According to r²SCAN, a complex of O at the As position and Ga on the As site in GaAs (gallium monoarsenide) (net charge -1 e) (remark: such values missed their lab check; one k-point can split like atoms by about 0.3 eV) has an initial-state As 3d core-level shift (CLS) in binding energy vs. pristine bulk, mean over 2 atoms 4.3 Å from the defect centre of -0.09 eV, an initial-state As 3d core-level shift (CLS) in binding energy vs. pristine bulk, mean over 2 atoms 5.0 Å from the defect centre of -0.13 eV, an initial-state As 3d core-level shift (CLS) in binding energy vs. pristine bulk, mean over 2 atoms 5.1 Å from the defect centre of -0.04 eV, an As 3d binding energy shift relative to defect-free bulk in the initial-state approximation (single atom 5.3 Å from the defect centre) of -0.36 eV and an As 3d binding energy shift relative to defect-free bulk in the initial-state approximation (single atom 5.8 Å from the defect centre) of -0.10 eV.
At the r²SCAN level, a complex of the H interstitial and Te at the As position in AlAs (aluminium arsenide) (net charge 0 e) (remark: such values missed their lab check; one k-point can split like atoms by about 0.3 eV) shows an initial-state As 3d core-level shift (CLS) in binding energy vs. pristine bulk, mean over 3 atoms 2.5 Å from the defect centre of -0.13 eV, an initial-state As 3d core-level shift (CLS) in binding energy vs. pristine bulk, mean over 3 atoms 4.7 Å from the defect centre of -0.12 eV, an As 3d binding energy shift relative to defect-free bulk in the initial-state approximation (single atom 4.8 Å from the defect centre) of 0.08 eV and an As 3d binding energy shift relative to defect-free bulk in the initial-state approximation (single atom 6.1 Å from the defect centre) of -0.13 eV.
According to r²SCAN, a complex of an As-site vacancy and Zn at the Ga position in CuAu-I ordered In0.5Ga0.5As (0 charge state, (001) monolayer superlattice of In and Ga planes approximating the largely random alloy) (remark: such values missed their lab check; one k-point can split like atoms by about 0.3 eV) has an initial-state As 3d core-level shift (CLS) in binding energy vs. pristine bulk, mean over 2 atoms 2.9 Å from the defect centre of -0.17 eV, an As 3d binding energy shift relative to defect-free bulk in the initial-state approximation (single atom 3.1 Å from the defect centre) of -0.28 eV, an initial-state As 3d core-level shift (CLS) in binding energy vs. pristine bulk, mean over 2 atoms 4.2 Å from the defect centre of 0.13 eV and an initial-state As 3d core-level shift (CLS) in binding energy vs. pristine bulk, mean over 2 atoms 4.4 Å from the defect centre of 0.22 eV.